Simulation summary

* gaseous Rh(CO)(PH3)⁺, singlet, cation of: carbonyl(phosphine)rhodium: PBE0-D3(BJ)//ωB97X-D3(BJ) (remark: a ground state's spin is unsure) triplet energy relative to the singlet (without ZPE) 0.21 eV